glassy Hf12.5Al25O62.5, Rh-on-Al substitution (Rh_Al), mean value for the sites sampled; HSE06 (remark: this method missed its lab check; a learned potential made the glass); vertical transition level (+1 → 0) relative to the valence band maximum: 2.69 eV; unrelaxed charge transition level, energy below E_CBM, +1 → 0 in the +1 geometry: 3.04 eV; vertical transition level (0 → +1) relative to the valence band maximum: 0.26 eV; unrelaxed charge transition level, energy below E_CBM, 0 → +1 in the 0 geometry: 5.47 eV; vertical transition level (0 → -1) relative to the valence band maximum: 4.57 eV; unrelaxed charge transition level, energy below E_CBM, 0 → -1 in the 0 geometry: 1.16 eV
amorphous HfSiO4, Pb on Hf's site, mean over sites; HSE06 (remark: this method missed its lab check; a learned potential made the glass); vertical transition level (-2 → -1) relative to the valence band maximum: 0.93 eV; unrelaxed charge transition level, energy below E_CBM, -2 → -1 in the -2 geometry: 5.01 eV
glassy La40O60, O interstitial (O_i), mean value for the sites sampled; HSE06 (remark: this method missed its lab check; a learned potential made the glass; only 2 of 4 sites gave a value); vertical transition level (-2 → -1) relative to the valence band maximum: 0.07 eV; unrelaxed charge transition level, energy below E_CBM, -2 → -1 in the -2 geometry: 4.72 eV
amorphous ZrO2, Re on Zr's site, mean over sites; HSE06 (remark: this method missed its lab check; a learned potential made the glass); vertical transition level (+1 → +2) relative to the valence band maximum: 1.39 eV; unrelaxed charge transition level, energy below E_CBM, +1 → +2 in the +1 geometry: 3.81 eV; vertical transition level (+1 → 0) relative to the valence band maximum: 4.31 eV; unrelaxed charge transition level, energy below E_CBM, +1 → 0 in the +1 geometry: 0.90 eV; vertical transition level (0 → +1) relative to the valence band maximum: 1.79 eV; unrelaxed charge transition level, energy below E_CBM, 0 → +1 in the 0 geometry: 3.41 eV
amorphous HfO2, Ir on Hf's site, mean over sites; HSE06 (remark: this method missed its lab check; a learned potential made the glass); vertical transition level (-1 → 0) relative to the valence band maximum: 1.44 eV; unrelaxed charge transition level, energy below E_CBM, -1 → 0 in the -1 geometry: 4.17 eV; vertical transition level (-1 → -2) relative to the valence band maximum: 5.15 eV; unrelaxed charge transition level, energy below E_CBM, -1 → -2 in the -1 geometry: 0.43 eV; vertical transition level (-2 → -1) relative to the valence band maximum: 2.11 eV; unrelaxed charge transition level, energy below E_CBM, -2 → -1 in the -2 geometry: 3.50 eV
amorphous Ta2O5, C on Ta's site, mean over sites; HSE06 (remark: this method missed its lab check; a learned potential made the glass; only 3 of 6 sites gave a value); vertical transition level (0 → -1) relative to the valence band maximum: 2.93 eV; unrelaxed charge transition level, energy below E_CBM, 0 → -1 in the 0 geometry: 2.00 eV; vertical transition level (-3 → -2) relative to the valence band maximum: 1.81 eV; unrelaxed charge transition level, energy below E_CBM, -3 → -2 in the -3 geometry: 3.06 eV
glassy Sn33.33O66.67, N-on-O substitution (N_O), mean value for the sites sampled; HSE06 (remark: this method missed its lab check; a learned potential made the glass); vertical transition level (-1 → 0) relative to the valence band maximum: 0.68 eV; unrelaxed charge transition level, energy below E_CBM, -1 → 0 in the -1 geometry: 1.62 eV
glassy La20Al20O60, Si-on-O substitution (Si_O), mean value for the sites sampled; HSE06 (remark: this method missed its lab check; a learned potential made the glass; often inside a band); vertical transition level (0 → -1) relative to the valence band maximum: 5.65 eV; unrelaxed charge transition level, energy below E_CBM, 0 → -1 in the 0 geometry: -0.38 eV
glassy Si42.86N57.14, Co interstitial (Co_i), mean value for the sites sampled; HSE06 (remark: this method missed its lab check in oxides; a learned potential made the glass; only 1 of 6 sites gave a value); vertical transition level (+3 → +2) relative to the valence band maximum: 0.25 eV; unrelaxed charge transition level, energy below E_CBM, +3 → +2 in the +3 geometry: 4.22 eV; vertical transition level (+1 → 0) relative to the valence band maximum: 2.84 eV; unrelaxed charge transition level, energy below E_CBM, +1 → 0 in the +1 geometry: 1.35 eV
glassy Si33.33O66.67, Si antisite on the O site (Si_O), mean value for the sites sampled; HSE06 (remark: this method missed its lab check; a learned potential made the glass; HSE06 spreads holes too much in silica); vertical transition level (+2 → +1) relative to the valence band maximum: 4.79 eV; unrelaxed charge transition level, energy below E_CBM, +2 → +1 in the +2 geometry: 2.70 eV; vertical transition level (+1 → +2) relative to the valence band maximum: 0.90 eV; unrelaxed charge transition level, energy below E_CBM, +1 → +2 in the +1 geometry: 6.59 eV; vertical transition level (+1 → 0) relative to the valence band maximum: 5.34 eV; unrelaxed charge transition level, energy below E_CBM, +1 → 0 in the +1 geometry: 2.15 eV
glassy Y40O60, Co-on-Y substitution (Co_Y), mean value for the sites sampled; HSE06 (remark: this method missed its lab check; a learned potential made the glass); vertical transition level (+1 → 0) relative to the valence band maximum: 1.90 eV; unrelaxed charge transition level, energy below E_CBM, +1 → 0 in the +1 geometry: 3.25 eV; vertical transition level (0 → -1) relative to the valence band maximum: 3.14 eV; unrelaxed charge transition level, energy below E_CBM, 0 → -1 in the 0 geometry: 2.02 eV; vertical transition level (-1 → 0) relative to the valence band maximum: 0.68 eV; unrelaxed charge transition level, energy below E_CBM, -1 → 0 in the -1 geometry: 4.47 eV
amorphous O-In-Ga-Zn (14.3 at.% In, 14.3 at.% Ga and 14.3 at.% Zn, balance O), point defect Te_{In}, site-to-site average; HSE06 (remark: this method missed its lab check; a learned potential made the glass); vertical transition level (+2 → +1) relative to the valence band maximum: 2.15 eV; unrelaxed charge transition level, energy below E_CBM, +2 → +1 in the +2 geometry: 0.54 eV; vertical transition level (0 → +1) relative to the valence band maximum: 1.62 eV; unrelaxed charge transition level, energy below E_CBM, 0 → +1 in the 0 geometry: 1.07 eV
glassy Si40N40O20, H-on-N substitution (H_N), mean value for the sites sampled; HSE06 (remark: this method missed its lab check in oxides; a learned potential made the glass); vertical transition level (+2 → +1) relative to the valence band maximum: 3.07 eV; unrelaxed charge transition level, energy below E_CBM, +2 → +1 in the +2 geometry: 1.62 eV; vertical transition level (+1 → 0) relative to the valence band maximum: 2.92 eV; unrelaxed charge transition level, energy below E_CBM, +1 → 0 in the +1 geometry: 1.78 eV; vertical transition level (-1 → 0) relative to the valence band maximum: 2.57 eV; unrelaxed charge transition level, energy below E_CBM, -1 → 0 in the -1 geometry: 2.12 eV
amorphous Zr2Al2O7, C on Al's site, mean over sites; HSE06 (remark: this method missed its lab check; a learned potential made the glass); vertical transition level (0 → +1) relative to the valence band maximum: 1.89 eV; unrelaxed charge transition level, energy below E_CBM, 0 → +1 in the 0 geometry: 3.39 eV